Cu(110) slab with a single Sc-for-Cu substitution at 1.2 Å depth
functional: rev-vdW-DF2
height of Sc above the clean surface's top atoms: -0.85 Å
displacement of Sc from the lattice site: 0.31 Å
distance from Sc to the nearest Cu: 2.59 Å
Bader charge of Sc: 1.39 e
largest displacement of a host atom: 0.29 Å

Sc_Al in Al₃Ti(110) (Al termination, depth 4.0 Å)
functional: rev-vdW-DF2
height of Sc above the clean surface's top atoms: -3.94 Å
displacement of Sc from the lattice site: 0.03 Å
distance from Sc to the nearest Ti: 2.81 Å
distance from Sc to the nearest Al: 2.89 Å
Bader charge of Sc: 1.01 e
largest displacement of a host atom: 0.23 Å